{"compound": "FePtSi", "space_group": "P6₃/mmc", "method": "PBEsol", "remark": "doubtful: the cell is unstable against strain in DFT", "elastic tensor component C11 [GPa]": 229.9, "elastic tensor component C12 [GPa]": 299.4, "elastic tensor component C13 [GPa]": 124.9, "elastic tensor component C33 [GPa]": 312.2, "elastic tensor component C44 [GPa]": 33.70}
{"compound": "LaN2", "space_group": "Fm-3m", "method": "r2SCAN", "remark": "doubtful: the cell is unstable against strain in DFT", "elastic tensor component C11 [GPa]": -2.98, "elastic tensor component C12 [GPa]": 155.8, "elastic tensor component C44 [GPa]": 36.06}
{"compound": "Fe₃Pt₂Pd₃", "space_group": "P-4m2", "method": "SevenNet-l3i5 (machine-learned potential)", "elastic tensor component C11 [GPa]": 136.2, "elastic tensor component C12 [GPa]": 183.4, "elastic tensor component C13 [GPa]": 106.0, "elastic tensor component C33 [GPa]": 160.2, "elastic tensor component C44 [GPa]": 36.26}
{"compound": "Ru3Mo4", "space_group": "I4/mmm", "method": "PBEsol", "remark": "doubtful: the cell is unstable against strain in DFT", "elastic tensor component C11 [GPa]": 297.7, "elastic tensor component C12 [GPa]": 322.5, "elastic tensor component C13 [GPa]": 232.4, "elastic tensor component C33 [GPa]": 317.8, "elastic tensor component C44 [GPa]": 100.4}
{"compound": "FeNi₃Si₂", "space_group": "P-6m2", "method": "MACE-MPA-0 (machine-learned potential)", "elastic tensor component C11 [GPa]": 269.5, "elastic tensor component C12 [GPa]": 287.0, "elastic tensor component C13 [GPa]": 109.8, "elastic tensor component C33 [GPa]": 343.6, "elastic tensor component C44 [GPa]": 36.60}
{"compound": "In₂Ga₅", "space_group": "R-3m", "method": "PET-OMAD-S (machine-learned potential)", "elastic tensor component C11 [GPa]": 56.09, "elastic tensor component C12 [GPa]": 49.20, "elastic tensor component C13 [GPa]": 44.24, "elastic tensor component C33 [GPa]": 43.32, "elastic tensor component C44 [GPa]": 10.36}
{"compound": "Ti₈GaN₄", "space_group": "I4/m", "method": "MACE-MPA-0 (machine-learned potential)", "elastic tensor component C11 [GPa]": 208.7, "elastic tensor component C12 [GPa]": 194.4, "elastic tensor component C13 [GPa]": 100.3, "elastic tensor component C33 [GPa]": 342.4, "elastic tensor component C44 [GPa]": 114.3}
{"compound": "Al₄N₂AsSb", "space_group": "P3m1", "method": "MACE-MPA-0 (machine-learned potential)", "elastic tensor component C11 [GPa]": 68.27, "elastic tensor component C12 [GPa]": 9.04, "elastic tensor component C13 [GPa]": 0.93, "elastic tensor component C33 [GPa]": 41.28, "elastic tensor component C44 [GPa]": -35.35}
{"compound": "ZrAuAg", "space_group": "I4mm", "method": "r2SCAN", "remark": "doubtful: the cell is unstable against strain in DFT", "elastic tensor component C11 [GPa]": 147.4, "elastic tensor component C12 [GPa]": 153.9, "elastic tensor component C13 [GPa]": 106.4, "elastic tensor component C33 [GPa]": 231.1, "elastic tensor component C44 [GPa]": 57.07}
{"compound": "Ni₅Al", "space_group": "P4/mmm", "method": "PET-OMat-S (machine-learned potential)", "remark": "doubtful: the cell is unstable against strain in DFT", "elastic tensor component C11 [GPa]": 163.3, "elastic tensor component C12 [GPa]": 215.6, "elastic tensor component C13 [GPa]": 165.0, "elastic tensor component C33 [GPa]": 248.4, "elastic tensor component C44 [GPa]": 124.7}
{"compound": "UCr₂", "space_group": "Fd-3m", "method": "r2SCAN", "remark": "doubtful: the cell is unstable against strain in DFT", "elastic tensor component C11 [GPa]": 204.2, "elastic tensor component C12 [GPa]": 184.7, "elastic tensor component C44 [GPa]": -29.12}
{"compound": "Fe2NiZnC", "space_group": "P4/mmm", "method": "PBEsol", "remark": "doubtful", "elastic tensor component C11 [GPa]": 438.4}